Computed values

| compound | space group | method | states at the Fermi level [per eV per atom] |
|---|---|---|---|
| Hf4C3S | P63/mmc | DFT (r2SCAN) | 0.22 |
| La8RhIr3Au3 | R-3m | DFT (r2SCAN) | 0.46 |
| Ti2W | P21/m | DFT (r2SCAN) | 1.19 |
| InZr2S4 | P2/m | r2SCAN+rVV10 | 0.35 |
| Ni3PdCu | C2/m | DFT (r2SCAN) | 0.96 |
| Sc4Ni3Ru | P4/mmm | DFT (r2SCAN) | 0.60 |
| Mo5As4 | I4/m | DFT (r2SCAN) | 0.41 |
| Ba3ZnFe2O9 | P-3m1 | r2SCAN+U | 0.35 |